bare Cu(100), band of the skeletal bend at N bonded to two C and two Cu (mixed with the rock of CH3 bonded to N; symmetric Cu-N stretch of N bonded to two C and two Cu; one mode per cell) at the reacting site after the step SiMe3(NMe2) → SiMe3* + NMe2*, 1.0 nm² cell
functional: DFT (PBEsol)
remark: not checked against measurements; the product may have lower forms
IR band intensity per simulation cell (electric field along the surface normal): 0.2 km/mol

ferroelectric orthorhombic hafnium(IV) oxide, strontium–fluorine complex (SrHf–FO), charge 0, spin 1/2, on the O site with 3 Hf at a mean 2.10 Å, about C1 symmetry, nucleus: Hf with 7 O at 2.01 to 2.33 Å, 2.08 Å from the atom with the most spin
functional: r2SCAN on HSE06 geometries
remark: this charge is never the stable one; the electron may be partly the host's own; the isotropic part lacks core polarization
A_iso(¹⁷⁷Hf): -21.4 MHz
¹⁷⁷Hf dipolar HFC A_dip (A∥ = A_iso + 2A_dip): -0.86 MHz